First-principles data

alpha-calcium silicon nitride, substitutional C impurity at the N site | the study of a defect (r2SCAN, against HSE06's band edges) | E_form (mid-gap Fermi level, growth conditions favoring the defect): 1.15 eV
HgCu2GeTeSe3 [Cm, no. 8], H interstitial | the study of a defect (r2SCAN+rVV10, against HSE06's band edges) | E_form (mid-gap Fermi level, growth conditions favoring the defect): 1.39 eV
NaCuHgHfO4 [P2/m], Ni on Cu's site | the study of a defect (r2SCAN, against HSE06's band edges) | E_form (mid-gap Fermi level, growth conditions favoring the defect): 1.33 eV
zircon-type hafnium(IV) silicate, Au interstitial | the study of a defect (r2SCAN, against HSE06's band edges) | E_form (mid-gap Fermi level, growth conditions favoring the defect): 7.28 eV | Au_i formation energy (EF at midgap, elemental Au reference): 7.28 eV